formula, space group, case, theory, remark, result
HfZr3Fe4Cu2, #1, -, LDA, -, DOS near EF (about ±0.4 eV) 1.123 states/eV per atom
La2Ru3Ni, R-3m, "Hf substituting for La, 1 in 8", r2SCAN, -, DOS near EF (about ±0.4 eV) 0.865 states/eV per atom
UCuSb2, #129, "Co-for-Cu substitution (Co_Cu), sublattice concentration 1/8", rVV10, doubtful, DOS near EF (about ±0.4 eV) 1.271 states/eV per atom; spin polarization around the Fermi energy 72.82 %; total spin moment per cell 17.36 μB; largest local spin magnetic moment μ_spin 2.089 μB
SrHf3As4, #194, "neutral As vacancy (V_As) (next to 3 Hf and 3 Sr), supercell of 48 atoms", HISS, -, DOS near EF (about ±0.4 eV) 0.293 states/eV per atom